We ran PET-OMAD-S (machine-learned potential) on AlBeScSe<sub>4</sub> (I-4) and found that its second-order elastic constant C<sub>44</sub> is 22.86 GPa, its polycrystalline Poisson's ratio ν (Hill average) is 0.340, its isotropic aggregate V<sub>P</sub> is 3.829 km/s, its polycrystalline transverse sound velocity is 1.885 km/s and its Debye temperature from elastic constants is 218.6 K.
We ran PET-MAD-S 1.6 (machine-learned potential) on PtZn3 (P63/mmc) and found that its second-order elastic constant C<sub>44</sub> is 45.27 GPa, its polycrystalline Poisson's ratio ν (Hill average) is 0.314, its isotropic aggregate V<sub>P</sub> is 4.038 km/s, its polycrystalline transverse sound velocity is 2.102 km/s and its Debye temperature from elastic constants is 290.4 K.
We ran PET-OMAD-S (machine-learned potential) on In4PAs2Sb (R3m) and found that its second-order elastic constant C<sub>44</sub> is 20.97 GPa, its polycrystalline Poisson's ratio ν (Hill average) is 0.303, its empirically estimated Vickers hardness is 3.555 GPa, its isotropic aggregate V<sub>P</sub> is 3.907 km/s, its polycrystalline transverse sound velocity is 2.078 km/s and its Debye temperature from elastic constants is 225.0 K.
When CoAg5 (P4/mmm) is calculated with MACE-MPA-0 (machine-learned potential), the second-order elastic constant C<sub>44</sub> is 44.20 GPa, the polycrystalline Poisson's ratio ν (Hill average) is 0.348, the isotropic aggregate V<sub>P</sub> is 3.700 km/s, the polycrystalline transverse sound velocity is 1.787 km/s and the Debye temperature from elastic constants is 233.0 K.
When GeRu<sub>2</sub>SiY (I4mm) is calculated with HSE06, the second-order elastic constant C<sub>44</sub> is 68.57 GPa, the polycrystalline Poisson's ratio ν (Hill average) is 0.273, the isotropic aggregate V<sub>P</sub> is 5.890 km/s, the polycrystalline transverse sound velocity is 3.292 km/s and the Debye temperature from elastic constants is 425.0 K.
When HfNb2Si2C5 (R3m) is calculated with PET-OMat-S (machine-learned potential), the second-order elastic constant C<sub>44</sub> is 20.83 GPa and the polycrystalline Poisson's ratio ν (Hill average) is 0.369.
We ran PET-OMat-S (machine-learned potential) on ordered Hg<sub>0.125</sub>Cd<sub>0.125</sub>Zn<sub>0.75</sub>Se (P-42m) and found that its second-order elastic constant C<sub>44</sub> is 32.28 GPa, its polycrystalline Poisson's ratio ν (Hill average) is 0.302, its isotropic aggregate V<sub>P</sub> is 3.889 km/s, its polycrystalline transverse sound velocity is 2.072 km/s and its Debye temperature from elastic constants is 235.0 K.
When Mo<sub>2</sub>NiRh (I4/mmm) is calculated with PBEsol, the second-order elastic constant C<sub>44</sub> is 161.9 GPa, the unscreened plasma energy averaged over polarisation directions is 6.094 eV, the bare in-plane plasma frequency ω<sub>p</sub>,ab is 6.622 eV, the c-axis unscreened plasma energy is 4.870 eV, the orientation-averaged ρλ product is 7.369 10⁻¹⁶ Ω m² and the in-plane ρλ product is 6.723 10⁻¹⁶ Ω m².